Computed values

LDA predicts that ZrSnSe4 (space group Imm2) (remark: doubtful: it includes the strain energy of another functional's geometry) has an enthalpy of formation of -0.82 eV/atom. PET-OMat-S (machine-learned potential) gives anti-ThCr2Si2-type BiGd2O2 (+3% shear strain between [100] and [001]) an E(ε) − E(0) of 1.450 meV/atom and a shearing stress of 0.726 GPa. r2SCAN gives intermetallic Co2Cu3Au3 (space group P2/m) a density ρ of 13.34 g/cc, a nearest-neighbor distance averaged over all atoms of 2.622 Å, a unit cell dimension a of 4.485 Å, a cell parameter along the b axis of 2.761 Å, a unit-cell edge length c of 9.131 Å and a ∠(a, c) of the conventional cell of 97.90 °. LDA predicts that anti-ReO3 Cu3N has an aggregate compressional wave velocity V_P of 5.588 km/s, a transverse wave speed c_T in a polycrystalline solid of 2.596 km/s and a Debye temperature from elastic constants of 368.6 K. MACE-MPA-0 (machine-learned potential) gives Ag2Bi2ZrO4Se2 (space group I4/mmm) (remark: doubtful: it includes the strain energy of another functional's geometry) an enthalpy of formation of -1.38 eV/atom. r2SCAN gives CaTiCl6 (calcium titanium chloride) (space group R-3m) a mean atomic volume of 34.9 Å³/atom. PBEsol predicts that ClFYb (space group P4/nmm) (at 12 GPa) has an energy at which optical absorption first reaches 10 per micrometre of 7.488 eV, a reflectance at 589 nm of 10.60 %, an index of refraction n for 589 nm light of 1.965, an optical constant k at λ = 589 nm of 0.000, an index of refraction n for 193 nm light of 2.354 and an optical constant k at λ = 193 nm of 0.015. PBEsol+DMFT gives ScBi3Ru2O9 (scandium bismuth ruthenium oxide) (space group C2/m) a long-time d-shell moment in the paramagnet (maximum over sites) of 0.647 μ_B, a largest instantaneous d-electron local moment of 1.412 μ_B and a m*/m_band of 2.017. PET-OMat-S (machine-learned potential) gives CrTiF6 (chromium titanium fluoride) (space group R-3) (remark: doubtful: it relaxed to a cell whose proportions differ from the given one's by over 8%; without LO-TO splitting) a top zone-centre optical mode of 549 1/cm. PET-OMat-S (machine-learned potential) predicts that Pb2SSnTe2 (space group Imm2) has a mean atomic volume of 31.9 Å³/atom. r2SCAN gives intermetallic La3Co2Zn2 (space group C2/m) a density of states N(E) averaged over approximately E_F ± 0.2 eV of 0.731 states/eV per atom. PET-OMat-S (machine-learned potential) gives TiV2NiSi2 (space group R-3m) (-4.5% biaxial strain in the (0001) plane) an E(ε) − E(0) of 29.76 meV/atom and a mean in-plane stress (negative in compression) of -6.566 GPa. r2SCAN predicts that MgCd5ZnTe7 (magnesium cadmium zinc telluride) (space group R3m) (-1% uniaxial strain along [11-20]) has a theoretical E_g^dir of 1.235 eV. PET-OMat-S (machine-learned potential) predicts that Fe3GeN (space group Cmcm) (remark: without LO-TO splitting) has a top zone-centre optical mode of 580 1/cm. r2SCAN predicts that Pb2SSe (space group P4/mmm) (-1.5% biaxial strain in the (001) plane) has a mean atomic volume of 27.4 Å³/atom. r2SCAN gives Ta2NbW2Si4 (tantalum niobium tungsten silicide) (space group C2/m) an enthalpy of formation of -0.25 eV/atom. LDA gives InCu2Sb (indium copper antimonide) (space group P2_1/m) (remark: doubtful: it includes the strain energy of another functional's geometry) an enthalpy of formation of 0.10 eV/atom. HSE06 predicts that BaZnSb2 (barium zinc antimonide) (space group P4/nmm) (+1.6% biaxial strain in the (001) plane) has a mean atomic volume of 30.9 Å³/atom. OFR2 predicts that Sr3Hg2Sn2 (space group Immm) has a density of states N(E) averaged over approximately E_F ± 0.2 eV of 0.447 states/eV per atom. r2SCAN+D3(BJ) predicts that 6R-Se2Ta has a unit cell dimension a of 3.466 Å, a unit-cell edge length c of 37.88 Å, a density ρ of 8.569 g/cc, a nearest-neighbor distance averaged over all atoms of 2.590 Å, a shortest bond length from Se to its first coordination sphere of 2.586 Å and a longest Se bond length in the first coordination shell of 2.595 Å. In the lab, it shows a = 3.46 Å (6R). In the lab, Se2Ta (α) shows a density of 8.6 g/cm³. HSE06+D3(BJ) predicts that Hf4Ni4BiSb3 (hafnium nickel bismuth antimonide) (space group P2_1/m) (remark: doubtful: it includes the strain energy of another functional's geometry) has an energy relative to the Fmm2 ordering of 0.198 meV/atom. LDA predicts that Cd3ZnTe4 (cadmium zinc telluride) (space group P-43m) has an electron effective mass of 0.05 m0. LDA predicts that MgMnO6PbZn (space group R3) has a net spin moment of 0.30 Bohr magnetons per atom. SevenNet-l3i5 (machine-learned potential) predicts that intermetallic Ti4RuFe3 (space group I4/mmm) (-2.25% biaxial strain in the (001) plane, other dimensions held) has an E(ε) − E(0) of 21.31 meV/atom and a mean in-plane stress (negative in compression) of -12.22 GPa.